| Compound | Space group | System | Method | Result | measured |
|---|---|---|---|---|---|
| InBAl4N6 | P3m1 | - | DFT-PBEsol | ρ 4.179 g/cm³; mean nearest-neighbor separation 1.829 Å; lattice parameter a 3.101 Å; lattice parameter c 15.16 Å; mean distance d_avg of the 4 nearest atoms from the B site 1.772 Å | - |
| B3Al3N4P2 | Cm | - | DFT-PBEsol | ρ 2.997 g/cm³; mean nearest-neighbor separation 1.682 Å; lattice parameter a 11.90 Å; b-axis length 3.129 Å; lattice parameter c 7.088 Å; conventional unit cell angle β 103.7 ° | - |
| rock-salt GeS | - | - | DFT-PBEsol | ρ 4.590 g/cm³; mean nearest-neighbor separation 2.665 Å; lattice parameter a 5.331 Å; mean distance d_avg of the 6 nearest atoms from the S site 2.665 Å | GeS (amorphous): density 3.31 g/cm³ (red-brown form, specific gravity) |
| Al3As2Sb | I-4m2 | - | DFT-PBEsol | ρ 3.911 g/cm³; mean nearest-neighbor separation 2.509 Å; lattice parameter a 4.137 Å; mean distance d_avg of the 4 nearest atoms from the Al site 2.532 Å | - |
| SnCu2GeO4 | P-3m1 | - | DFT-PBE | ρ 5.486 g/cm³; mean nearest-neighbor separation 1.938 Å; lattice parameter a 3.381 Å; lattice parameter c 11.69 Å; mean distance d_avg of the 6 nearest atoms from the Sn site 2.261 Å | - |
| SnAl | P-6m2 | - | DFT-PBE | ρ 4.763 g/cm³; mean nearest-neighbor separation 2.944 Å; lattice parameter a 4.276 Å; lattice parameter c 3.208 Å; minimum pair distance r_min around Sn sites 2.944 Å | - |
| Rh3GdB | Pm-3m | uniaxially strained by -3.6% along [001] | DFT-PBEsol | ρ 11.17 g/cm³; mean nearest-neighbor separation 2.224 Å; min. Rh–1NN distance 2.007 Å; distance from Rh to its farthest first-shell neighbor 2.101 Å; mean transverse normal strain 0.944 % | - |
| TiSrO3 | P4mm | - | DFT-PBEsol | ρ 5.146 g/cm³; mean nearest-neighbor separation 2.077 Å; lattice parameter a 3.893 Å; lattice parameter c 3.906 Å; minimum pair distance r_min around Ti sites 1.888 Å | TiSrO3 (Pm-3m): density 5.12 g/cm³ (293 K) |
| Li8Te3O | Pm-3m | - | DFT-PBE | ρ 3.358 g/cm³; mean nearest-neighbor separation 2.426 Å; lattice parameter a 6.079 Å; mean distance d_avg of the 8 nearest atoms from the Te site 2.754 Å | - |
| Al2YScO6 | R32 | - | DFT-PBE | ρ 4.691 g/cm³; mean nearest-neighbor separation 1.949 Å; lattice parameter a 5.237 Å; lattice parameter c 12.69 Å; mean distance d_avg of the 3 nearest atoms from the Sc site 2.084 Å | - |
| Rb4ZrSe4 | P-43m | +2% biaxial strain in the (110) plane | DFT-PBEsol | ρ 3.660 g/cm³; mean nearest-neighbor separation 2.952 Å; min. Zr–1NN distance 2.530 Å; distance from Zr to its farthest first-shell neighbor 2.532 Å; out-of-plane strain ε⊥ for the (110) orientation -1.633 % | - |
| ordered V5Sn1.5Si1.5 | P-62m | - | DFT-r2SCAN | ρ 6.592 g/cm³; mean nearest-neighbor separation 2.474 Å; lattice parameter a 7.414 Å; lattice parameter c 5.026 Å; mean distance d_avg of the 11 nearest atoms from the Sn site 2.735 Å | - |